Calculated properties

* β-trisilicon tetranitride (No. 176), defect pair of a N vacancy and a C substitutional on Si (V_N–C_Si), charge 0, Cs symmetry: HSE06 at r2SCAN's lattice average distance between the defect C atom and 3 neighboring N atoms 1.459 angstrom